First-principles data

According to r2SCAN, hexagonal Ga₃PAs₂ [#186] has a lowest optical phonon frequency at Γ (imaginary shown as negative) of 41.82 cm⁻¹, a mean phonon thermal conductivity κph at a temperature of 300 K of 34.13 W m-1 K-1, a phonon thermal conductivity perpendicular to the c-axis at room temperature of 37.88 W m-1 K-1, a lattice contribution to the c-axis thermal conductivity at room temperature of 26.63 W m-1 K-1 and an isotopically pure lattice thermal conductivity κ_pure at room temperature, averaged over x, y and z of 34.97 W m-1 K-1.
According to PBEsol, CsAgCl2 [P4/nmm] has a lowest optical phonon frequency at Γ (imaginary shown as negative) of 29.21 cm⁻¹, an average electronic part of the relative permittivity of 3.365, a n∞ (orientational average) of 1.834 and a signed birefringence (nε − nω) of -0.051.
At the rVV10 level, hexagonal boron tribromide [#176] shows a lowest optical phonon frequency at Γ (imaginary shown as negative) of 32.51 cm⁻¹.
At the HSE06 level, tetragonal SrTiSb [#139] shows a calculated electronic band gap of 0.0 eV.
According to GLLB-SC, Ba3SiSe5 [I4/mcm] has a calculated lowest direct bandgap of 3.386 eV. Experiment gives Ba3SiSe5 (orthorhombic, Pnma) a band gap of 2.58 eV.
At the PET-OMat-S (machine-learned potential) level, monoclinic K₃Sc₃Te₅Se [#8] shows a GH of 18.65 GPa, a Hill Young's modulus EH of 46.53 GPa, a highest zone-center phonon frequency of the computed cell of 234.9 cm⁻¹, a mixing energy relative to KScSe₂ and KScTe₂ in the R3̄m structure of 6.836 meV per atom, a Poisson's ratio (Voigt–Reuss–Hill average) of 0.248 and an isotropic aggregate VP of 3.643 km/s.
At the r2SCAN+rVV10 level, trigonal beryllium sulfide [#164] (using the BeSe cell parameters) shows a calculated lowest direct bandgap of 4.891 eV.
At the r2SCAN level, rhombohedral magnesium germanium nitride [#166] shows a conduction-band effective mass of 0.41 mₑ.
According to LDA, tetragonal NbIrCo₂ [#123] ((110) biaxial strain, ε = -1.6%) has a mean density of states in a window of roughly ±0.2 eV centred on EF of 0.865 states/eV per atom, a mean magnitude of the group velocity on the Fermi surface of 3.181 10⁵ m/s, a strain energy Es of 12.44 meV per atom and an average in-plane stress (tensile positive) of -9.930 GPa.
According to LDA (VWN), cubic Cu₂P [#225] has a mean density of states in a window of roughly ±0.2 eV centred on EF of 0.387 states/eV per atom and a mean magnitude of the group velocity on the Fermi surface of 7.870 10⁵ m/s.
At the r2SCAN level, trigonal Li₃Ag₂HgAt₆ [#157] shows a ΔEf of -0.8 eV atom⁻¹.
According to PET-OMAD-S (machine-learned potential), cubic MoRhCu₄ [#216] has an average volume per atom of 12 A^3/atom.
At the MACE-MPA-0 (machine-learned potential) level, monoclinic RbCuSeTe₂ [#15] (remark: without LO-TO splitting) shows an ω_max(Γ) of 160 cm⁻¹.
At the HSE06 level, calcium ferrite-type strontium scandate shows a volumetric mass density of 4.613 g/cm³, a nearest-neighbor distance averaged over all atoms of 2.160 angstrom, an a-axis lattice constant of 9.690 angstrom, a lattice constant b of 3.181 angstrom, a unit cell dimension c of 11.28 angstrom and a ⟨d⟩ from the Sc site to its 6 NNs of 2.136 angstrom. Experiment gives it a density of 4.59 g/cm³.
According to r2SCAN, Mg2PbS3 [P-3m1] (+2% biaxial strain in the (0001) plane, other dimensions held) has a nearest-neighbor distance averaged over all atoms of 2.719 angstrom, a d_min(S–first shell) of 2.662 angstrom and a d_max from S to its first coordination shell of 2.971 angstrom.
At the vdW-DF-C09 level, orthorhombic Zr₂NbN₃ [#71] shows a ΔEf of -2.0 eV atom⁻¹.
According to HISS+SOC, hexagonal Ti₃Zr [#187] (using the Sc₃Zr cell parameters) has a mean density of states in a window of roughly ±0.2 eV centred on EF of 0.838 states/eV per atom and a mean magnitude of the group velocity on the Fermi surface of 3.167 10⁵ m/s.
At the PBEsol level, CaAuO2 [C2/m] (remark: without LO-TO splitting) shows an ω_max(Γ) of 585 cm⁻¹.
According to LDA, orthorhombic ZnHgSe₂ [#65] has a calculated electronic band gap of 0.0 eV.
According to mBJ, B3 zinc oxide (ε_[001] = +1.5%, uniaxial) has a calculated electronic band gap of 2.5 eV. Experiment gives unstrained ZnO (zinc blende, F-43m) a band gap of 3.27 eV.
According to PBEsol, monoclinic BeCd₂Se₃ [#9] (remark: doubtful) has an average electronic part of the relative permittivity of 7.283 and a n∞ (orientational average) of 2.699.
At the r2SCAN level, cubic BaRaCaSeO₆ [#216] shows a calculated lowest direct bandgap of 2.894 eV.
According to MVS, monoclinic Pb₂ZnSe₃ [#9] (using the Cd₂ZnSe₃ cell parameters) has a calculated electronic band gap of 0.8 eV.
According to vdW-DF-cx, Y3GaN [Pm-3m] has an average volume per atom of 21 A^3/atom.
According to PBEsol, monoclinic Rb₂H₂Te [#15] ((100) biaxial strain, ε = -0.8%) has a lowest optical phonon frequency at Γ (imaginary shown as negative) of -103.6 cm⁻¹, an average electronic part of the relative permittivity of 3.667 and a n∞ (orientational average) of 1.915.
According to rVV10, ZrScAg8 [P4/m] has a calculated electronic band gap of 0.0 eV.
According to r2SCAN, orthorhombic MgIr₃ [#44] ((001) biaxial strain, ε = -2.25%) has a mean density of states in a window of roughly ±0.2 eV centred on EF of 0.429 states/eV per atom, a mean magnitude of the group velocity on the Fermi surface of 6.054 10⁵ m/s, a strain energy Es of 24.44 meV per atom and an average in-plane stress (tensile positive) of -12.66 GPa.
At the HSE06 level, trigonal CsK₂ScP₂O₈ [#164] (ε_[112̄0] = +2.4%, uniaxial) shows a calculated electronic band gap of 6.0 eV.
According to HSE06, MnP-type platinum silicide has a mean density of states in a window of roughly ±0.4 eV centred on EF of 0.203 states/eV per atom.
According to r2SCAN, tetragonal Ba₄Se₃Te [#139] (ε_[110] = +0.5%, uniaxial) has a strain energy Es of 0.135 meV per atom and a longitudinal stress in uniaxial tension (+) or compression (−) of 0.225 GPa.
At the SG4 level, rhombohedral BaSrTe₂ [#166] (uniaxially strained by +3% along [112̄0], zero transverse strain) shows a strain energy Es of 5.812 meV per atom and a longitudinal stress in uniaxial tension (+) or compression (−) of 1.586 GPa.
At the WC level, tetragonal PtZn [#129] shows a mean density of states in a window of roughly ±0.2 eV centred on EF of 0.388 states/eV per atom and a mean magnitude of the group velocity on the Fermi surface of 6.782 10⁵ m/s.